Computed values

Bi1 Na1 O6 Ti2 in Imm2 by r2SCAN (remark: without LO-TO splitting) → top zone-centre optical mode 813 1/cm
Ag1 Hf1 Pd2 in I4/mmm, on the lattice of HfPd2Cu by LDA (VWN) → mean density of states in a window of roughly ±0.2 eV centred on EF 0.331 states/eV per atom, mean Fermi speed 5.942 10⁵ m/s